compound & system & functional & remark & result \\
\hline
amorphous HfO2 with a surface F density of 6.7 nm⁻² & reaction Ru(tmm)(CO)3 → Ru(tmm)(CO)2* + CO (Ru(tmm)(CO)3 = tricarbonyl(trimethylenemethane)ruthenium), 1.19 nm² cell, gas at 10 Pa & transition-state theory on rev-vdW-DF2//r2SCAN+rVV10 & this method missed its lab check on sticking probabilities; one patch of a glass that a learned potential made; the slab has a lower form & base-10 logarithm of the per-site net rate in s⁻¹ at 150 °C, assuming no competing reactions -12.5; base-10 logarithm of the per-site net rate in s⁻¹ at 250 °C, assuming no competing reactions -10.3; base-10 logarithm of the per-site net rate in s⁻¹ at 350 °C, assuming no competing reactions -8.8; base-10 logarithm of the per-site net rate in s⁻¹ at 450 °C, assuming no competing reactions -7.7 \\
bare TiN(100) & reaction Ru(EtCp)(NC4H4) → C11H12NRu* + H* (by C-H scission, on the surface's metal atoms; Ru(EtCp)(NC4H4) = (ethylcyclopentadienyl)(pyrrolyl)ruthenium) at a full inhibitor layer of butanethiol (bound by BuSH → C4H9S* + ½ H2; 5.6 per nm²), 1.78 nm² cell, gas at 10 Pa & transition-state theory on r2SCAN+rVV10 & not checked against measurements; a structure isn't fully relaxed; from a constrained structure, not a true saddle; its electronic state is in doubt; the final products' energy is unknown; the inhibitors move aside, over an unknown barrier; the reference layer relaxed to a lower form; with estimated vibrations & base-10 logarithm of the per-site net rate in s⁻¹ at 150 °C, assuming no competing reactions -70.0; base-10 logarithm of the per-site net rate in s⁻¹ at 250 °C, assuming no competing reactions -56.8; base-10 logarithm of the per-site net rate in s⁻¹ at 350 °C, assuming no competing reactions -47.8 \\
methylated amorphous SiO2 (a model of SiOCH), with 2.8 Si-CH3 and 1.4 OH per nm², carrying the product of O-H* + Mo(MeCp)(CO)2(NO) → O-Mo(CO)2(NO)* + MeCpH & reaction Mo(CO)2(NO)* + H2 → MoH(CO)2(NO)* + H* (with that H on an atom that held the fragment), 1.45 nm² cell, gas at 10 Pa & transition-state theory on ωB97M-V//r2SCAN+rVV10 & not checked against measurements; one patch of a glass that a learned potential made; the product can fall back, so it assumes a further step that takes 1 s; the slab may have a lower form; with estimated vibrations & base-10 logarithm of the per-site net rate in s⁻¹ at 150 °C, assuming no competing reactions -19.4; base-10 logarithm of the per-site net rate in s⁻¹ at 250 °C, assuming no competing reactions -17.9; base-10 logarithm of the per-site net rate in s⁻¹ at 350 °C, assuming no competing reactions -16.9; base-10 logarithm of the per-site net rate in s⁻¹ at 450 °C, assuming no competing reactions -16.2 \\
bare (110) face of tungsten & reaction Hf(NMe2)4 → Hf(NMe2)3* + NMe2* (Hf(NMe2)4 = tetrakis(dimethylamido)hafnium) at a full inhibitor layer of acetone (bound by acetone → C3H5O* + ½ H2; 4.7 per nm²), 1.48 nm² cell, gas at 10 Pa & transition-state theory on r2SCAN+rVV10 & not checked against measurements; a structure isn't fully relaxed; from a constrained structure, not a true saddle; the final products' energy is unknown; with estimated vibrations & base-10 logarithm of the per-site net rate in s⁻¹ at 150 °C, assuming no competing reactions -39.6; base-10 logarithm of the per-site net rate in s⁻¹ at 250 °C, assuming no competing reactions -33.4; base-10 logarithm of the per-site net rate in s⁻¹ at 350 °C, assuming no competing reactions -29.1 \\